DFT results

Ag$_4$YBa [#216] was studied in PET-OMAD-S (machine-learned potential), where its atomic volume equals 22.5 Å3/atom.

Sr$_6$SSe$_3$Te$_2$ [#12] (lattice parameters set to Ba$_6$SSe$_3$Te$_2$ values) was studied in DFT-HSE06, where its calculated E$_g$ equals 2.90 eV.

Zn$_3$Mg$_2$Te$_2$O$_3$ [#1] was studied in r²SCAN+D3(BJ)-ATM, where its heat of formation equals -1.37 eV/atom.

CrSCl [#156] (6 GPa) was studied in HLE17, where its net spin moment equals 1.00 Bohr magnetons per atom.

ZnPd$_3$Lu$_2$Si$_4$ [#115] was studied in MACE-MPA-0 (machine-learned potential), where its lowest Γ-point phonon frequency excluding acoustic modes (imaginary reported as negative) equals 44.20 cm-1.

Cu$_2$GeTe$_3$ [#9] was studied in DFT-PBEsol, where its atomic volume equals 26.2 Å3/atom.

PbTa2O2F8 [P-1] was studied in HSE06+BSE, where its binding energy of the first direct exciton equals 2.588 eV, its E$_{opt}$ (first bright exciton) equals 4.684 eV and its 589 nm refractive index with excitonic contributions included equals 1.793.

Within AM05, ZnCd$_2$SSe$_2$ [#36] is found to have a m$_e$* of 0.10 m_0.

Co$_8$Ir$_3$Fe$_3$ [#65] (-1.5% [010] uniaxial strain) was studied in MACE-MPA-0 (machine-learned potential), where its atomic volume equals 12.0 Å3/atom.

Within DFT-r2SCAN, MnInOSe [#129] is found to have a D(E) averaged from about 0.2 eV below to about 0.2 eV above E$_F$ of 0.566 states/eV per atom, a spin polarization near the Fermi level of 67.91 % and a maximum site-projected spin moment of 4.085 Bohr magnetons.

Mo$_3$TiSi$_8$ [#6] was studied in DFT-PBEsol, where its D(E) averaged from about 0.4 eV below to about 0.4 eV above E$_F$ equals 0.349 states/eV per atom.

Sn$_2$La$_2$O$_7$ [#227] (-2% [001] uniaxial strain) was studied in WC, where its m$_e$* equals 0.32 m_0.

Within SevenNet-0 (machine-learned potential), VNbK$_2$S$_4$ [#187] is found to have a lowest Γ-point phonon frequency excluding acoustic modes (imaginary reported as negative) of 49.15 cm-1.

Ag$_3$NiCo$_2$ [#156] was studied in EAM (force field) (remark: without LO-TO splitting), where its highest Γ-point phonon frequency equals 267 cm-1.

Experimentally, unstrained MgSiO3 (clinoenstatite) has a refractive index of 1.654 (at 589 nm, single value for biaxial crystal). akimotoite (MgSiO3) [R-3] (+1.5% biaxial strain in the (11-20) plane) was studied in DFT-PBEsol, where its energy at which optical absorption first reaches 10 per micrometre equals 6.682 eV, its reflectance R at λ = 589 nm equals 8.338 %, its index of refraction at 589 nm equals 1.812, its Im(ñ) at 589 nm equals 0.000, its index of refraction at 193 nm equals 2.103 and its Im(ñ) at 193 nm equals 0.130.

NbHf$_4$S$_8$Te$_2$ [#156] (+2% strain along [11$\bar{2}$0], no Poisson relaxation) was studied in r²SCAN+rVV10, where its mean NN distance equals 2.572 Å, its minimum first-shell coordination distance d$_{min}$ of Te equals 2.821 Å and its longest Te bond length in the first coordination shell equals 2.874 Å.

Within r²SCAN+SOC, Au$_4$Zr [#87] ((001) plane strained biaxially by +1%) is found to have an atomic volume of 18.0 Å3/atom.

Pt$_3$Zr$_2$ [#63] was studied in DFT-PBEsol, where its heat of formation equals -1.06 eV/atom.

LaBaS$_2$F [#129] was studied in PET-MAD-S 1.6 (machine-learned potential), where its atomic volume equals 26.0 Å3/atom.

C3H5N9 [P-1] (+2% biaxial strain in the (001) plane) was studied in DFT-r2SCAN, where its directionally averaged hole effective mass (harmonic mean) equals 5.694 m_0.

Within PET-OMat-S+D3(BJ) (machine-learned potential), Sc2SSeTe [Pm] is found to have an incompressibility of 36 GPa.

Within SOGGA, Ni$_2$Co$_2$Fe$_3$Mn$_3$ [#99] ((001) plane strained biaxially by -0.75%) (remark: doubtful) is found to have a D(E) averaged from about 0.2 eV below to about 0.2 eV above E$_F$ of 1.335 states/eV per atom, a spin polarization near the Fermi level of 19.71 % and a maximum site-projected spin moment of 2.251 Bohr magnetons.

RbInP [C2/m] was studied in HLE17, where its calculated smallest direct gap equals 1.240 eV.

Within HSE06+D3, C$_6$H$_{10}$F$_6$N$_2$Si [#13] (8 GPa) is found to have an a-axis lattice constant of 5.159 Å, a lattice parameter b of 10.48 Å, a cell length c of 8.638 Å, a calculated density of 2.222 g/cm^3, a mean NN distance of 1.252 Å and a minimum first-shell coordination distance d$_{min}$ of C of 1.074 Å.